Computed values

At the HSE12 level, the Mn4Co3Ni (100) surface (I4/mmm, no. 139) (film thickness 10.0 Å) (remark: doubtful: the cells may be in different spin or electronic states, so their differences needn't come from the stated change) shows a WF of 4.06 eV. According to r²SCAN, the ZrRuIrAl (110) surface (F-43m, no. 216) (film thickness 6.6 Å) has an average nearest-neighbor distance ⟨d_NN⟩ of 2.646 Å, an extent of the slab's atomic coordinates along the surface normal of 4.588 Å and a shortest interatomic distance of 2.579 Å. At the PET-OMat-S (machine-learned potential) level, the TiMn2O6 (10-10) surface (P-31m, no. 162) (film thickness 12.4 Å) (remark: not the ground state) shows an E_surf of 1.61 J/m². At the PBEsol+DMFT level, the Ni4ZnO5 (001) surface (Immm, no. 71) (film thickness 21.9 Å) (remark: not the ground state) shows a largest long-lived d-shell local moment in the paramagnetic state of 1.907 μB and a maximum equal-time d-shell moment of 1.933 μB.